When Ba2Ca7Se3Te6 [Cm] is calculated with DFT (LDA), the volume per atom is 30 A^3/atom.
When SrZn2Al5 [Immm] is calculated with MACE-MPA-0 (machine-learned potential) (remark: without LO-TO splitting), the top zone-centre optical mode is 305 1/cm.
We ran r²SCAN+D3(BJ) on the (010) surface plane of dicalcium silicate [C2/c] (11.0 Å film) and found that its E_vac − E_CBM is 2.4 eV.
When the (101) surface plane of TaAl [I41/amd] (10.7 Å film) is calculated with DFT-PBEsol, the average DOS within approximately ±0.2 eV of the Fermi level is 0.671 states/eV per atom.
When CaPt2In [P63/mmc] is calculated with DFT-r2SCAN, the volume per atom is 20 A^3/atom.
We ran DFT-r2SCAN on a neutral H interstitial in LiLa2RuO6 [P21/c] (40-atom cell) (remark: not the ground state) and found that its computed largest Eg near the Fermi energy is 0.429 eV and its computed energy gap between occupied and unoccupied states is 0.070 eV.
We ran GAM on the (100) surface plane of Ag2ZnIn [I4/mmm] (4.1 Å film) (remark: doubtful) and found that its average DOS within approximately ±0.2 eV of the Fermi level is 0.449 states/eV per atom.
When a neutral Ga vacancy in NbFeNiGa [F-43m] (32-atom cell, from the pure elements) is calculated with DFT-PBEsol, the E_f is 3.3 eV.
When substitutional C on the B site in nickel monoboride [Cmcm] (8.33% C) is calculated with DFT-r2SCAN, the cell parameter a is 2.985 Å, the length of lattice vector b is 7.275 Å, the length of lattice vector c is 2.918 Å, the ⟨dNN⟩ (dopant site, 2-fold coordination) is 1.607 Å and the atomic volume change ΔΩ/Ω0 is 0.250 %.
We ran WC on Rh5Si3 [Pbam] and found that its average DOS within approximately ±0.4 eV of the Fermi level is 0.474 states/eV per atom.
When substitutional Cd on the Cr site in Na2ScCrSe4 [P2/m] (1 in 4) is calculated with DFT-r2SCAN, the cell parameter a is 6.653 Å, the length of lattice vector b is 3.867 Å, the length of lattice vector c is 7.290 Å, the ⟨dNN⟩ (dopant site, 6-fold coordination) is 2.816 Å and the atomic volume change ΔΩ/Ω0 is 1.928 %.
We ran DFT-r2SCAN on the (001) surface of Ti3V [Cmcm] (8.5 Å film) and found that its average DOS within approximately ±0.2 eV of the Fermi level is 1.442 states/eV per atom.